Computed values

Task: estimate the DD-r²SCAN result for the Rh_Si defect in 3C-silicon carbide (lowest-energy configuration for each charge state) (remark: not checked against measurements).
Answer: lowest principal value of the elastic dipole (positive if it expands the crystal) (charge 0) 4.9 eV, middle principal value of the elastic dipole (positive if it expands the crystal) (charge 0) 5.3 eV and highest principal value of the elastic dipole (positive if it expands the crystal) (charge 0) 12.5 eV

Task: estimate the DFT-HSE06 result for a nearest-neighbor H_i–As_B pair in zincblende boron arsenide (lowest-energy configuration for each charge state) (remark: not checked against measurements).
Answer: lowest principal value of the elastic dipole (positive if it expands the crystal) (charge -1, Fermi level at the valence band top) 17.3 eV, middle principal value of the elastic dipole (positive if it expands the crystal) (charge -1, Fermi level at the valence band top) 18.8 eV and highest principal value of the elastic dipole (positive if it expands the crystal) (charge -1, Fermi level at the valence band top) 18.8 eV

Task: estimate the DD-r²SCAN result for Si on Zr's site next to interstitial F in monoclinic ZrO2 [P21/c] (in its lowest form at each charge) (remark: not checked against measurements).
Answer: lowest principal value of the elastic dipole (positive if it expands the crystal) (charge -1, Fermi level at the valence band top) 13.8 eV, middle principal value of the elastic dipole (positive if it expands the crystal) (charge -1, Fermi level at the valence band top) 20.5 eV and highest principal value of the elastic dipole (positive if it expands the crystal) (charge -1, Fermi level at the valence band top) 21.2 eV

Q: What does DFT-r2SCAN give for a nearest-neighbor V_O–V_O pair in rutile stannic oxide [P42/mnm] (lowest-energy configuration for each charge state) (remark: not checked against measurements)?
A: The lowest principal value of the elastic dipole (positive if it expands the crystal) (charge +2, Fermi level at the valence band top) is -5.5 eV, the middle principal value of the elastic dipole (positive if it expands the crystal) (charge +2, Fermi level at the valence band top) is -1.1 eV and the highest principal value of the elastic dipole (positive if it expands the crystal) (charge +2, Fermi level at the valence band top) is 9.9 eV.

Task: estimate the DFT-HSE06 result for a nearest-neighbor H_i–H_i pair in hexagonal lanthanum(III) oxide (lowest-energy configuration for each charge state) (remark: the pair may not be bound; not checked against measurements).
Answer: lowest principal value of the elastic dipole (positive if it expands the crystal) (charge -2, Fermi level at the valence band top) 2.5 eV, middle principal value of the elastic dipole (positive if it expands the crystal) (charge -2, Fermi level at the valence band top) 10.4 eV and highest principal value of the elastic dipole (positive if it expands the crystal) (charge -2, Fermi level at the valence band top) 11.9 eV

Q: What does DFT-r2SCAN give for the Se_O defect in monoclinic hafnium dioxide (lowest-energy configuration for each charge state) (remark: not checked against measurements)?
A: The lowest principal value of the elastic dipole (positive if it expands the crystal) (charge 0) is -1.0 eV, the middle principal value of the elastic dipole (positive if it expands the crystal) (charge 0) is 11.2 eV and the highest principal value of the elastic dipole (positive if it expands the crystal) (charge 0) is 28.7 eV.

Task: estimate the DFT-HSE06 result for the Au_i defect in zincblende Si0.5Ge0.5 [F-43m] (ordered alloy, lowest-energy configuration along the migration path) (remark: a rival form or path lies close; not checked against measurements).
Answer: lowest principal value of the elastic dipole (positive if it expands the crystal) (charge +1, Fermi level at the valence band top) 8.6 eV, middle principal value of the elastic dipole (positive if it expands the crystal) (charge +1, Fermi level at the valence band top) 11.9 eV and highest principal value of the elastic dipole (positive if it expands the crystal) (charge +1, Fermi level at the valence band top) 11.9 eV

Task: estimate the DD-r²SCAN result for a nearest-neighbor V_O–V_La pair in rhombohedral lanthanum aluminum oxide [R-3c] (lowest-energy configuration for each charge state) (remark: rough, as the host's stress is far from linear; not checked against measurements).
Answer: lowest principal value of the elastic dipole (positive if it expands the crystal) (charge -1, Fermi level at the valence band top) -6.5 eV, middle principal value of the elastic dipole (positive if it expands the crystal) (charge -1, Fermi level at the valence band top) 0.1 eV and highest principal value of the elastic dipole (positive if it expands the crystal) (charge -1, Fermi level at the valence band top) 3.1 eV